With mBEEF, we obtain for SrLa (P4/nmm) (remark: doubtful) a Fermi velocity averaged over the Fermi surface of 1.836 10⁵ m/s.
With vdW-DF2, we obtain for cubic Ag$_3$Pt (Pm$\bar{3}$m, No. 221) a lowest zone-centre optic mode frequency (negative when imaginary) of 95.51 cm⁻¹.
With LDA (VWN), we obtain for cubic Zn$_2$Ca (Fd$\bar{3}$m, No. 227) a mean density of states in a window of roughly ±0.2 eV centred on E$_F$ of 0.559 states/eV per atom.
With DFT (LDA), we obtain for tetragonal Al$_4$CuIr$_2$Ag (P4mm, No. 99) (remark: doubtful: it includes the strain energy of another functional's geometry) an enthalpy of formation of -0.54 eV per atom.
With DFT (LDA), we obtain for trigonal In$_2$Mn$_3$VC$_2$ (P3m1, No. 156) a mean density of states in a window of roughly ±0.2 eV centred on E$_F$ of 0.794 states/eV per atom, a spin polarisation near the Fermi level of -8.27 % and a maximum spin magnetic moment on a single atom of 2.199 μ_B.
With DFT-PBEsol, we obtain for Y3AlAs4 (R3m) (remark: without LO-TO splitting) a highest optical phonon frequency at Γ of 338 cm⁻¹.
Calculations on tetragonal Zn$_4$KSb$_3$ (P4/mmm, No. 123) with DFT-PBEsol yield an elastic tensor component C$_{33}$ of 36.25 GPa, an elastic tensor component C$_{44}$ of 4.31 GPa, a Voigt-Reuss-Hill Poisson ratio ν$_{VRH}$ of 0.396, a longitudinal sound velocity v$_l$ (polycrystalline) of 2.608 km/s, a polycrystalline shear wave velocity of 1.081 km/s and a Debye temperature derived from elastic moduli of 123.6 K.
Calculations on Mg2SiTe4 (I-42m) with GLLB-SC (remark: doubtful) yield an orientationally averaged effective hole mass (harmonic average) of 1.011 m_0.
With DFT-PBEsol, we obtain for rhombohedral ReRbCl$_6$ (R$\bar{3}$, No. 148) (biaxial ε$_∥$ = +1%, (10$\bar{1}$0) plane) a net magnetization of 0.25 μB per atom.
Calculations on c-hafnium(IV) nitride (ε = +3% along [110], all other strain components zero) with HISS yield a lowest zone-centre optic mode frequency (negative when imaginary) of 85.59 cm⁻¹.
Calculations on tetragonal Ru$_2$LaSi$_2$N (I4/mmm, No. 139) with DFT-HSE06 yield a mean atomic volume of 15.8 A^3/atom.
Calculations on cubic GaZnCa$_2$ (Fm$\bar{3}$m, No. 225) (cell parameters taken from Ca$_2$AuGa) with DFT-HSE06 yield a lowest zone-centre optic mode frequency (negative when imaginary) of 73.85 cm⁻¹.
Calculations on rhombohedral MnCd$_3$Se$_4$ (R3m, No. 160) with DFT-r2SCAN (remark: not the ground state; without LO-TO splitting) yield a highest optical phonon frequency at Γ of 226 cm⁻¹.
With DFT-r2SCAN, we obtain for cubic IrZrSb (F$\bar{4}$3m, No. 216) (remark: without LO-TO splitting) a highest optical phonon frequency at Γ of 203 cm⁻¹.
With DFT-r2SCAN, we obtain for Mg2ZnCdS4 (I-4) a static k value of 7.5.
Calculations on Cd3HgS2Se2 (R3m) (+1.12% shear strain between [0001] and [11-20]) with DFT-r2SCAN yield a lowest zone-centre optic mode frequency (negative when imaginary) of 20.34 cm⁻¹.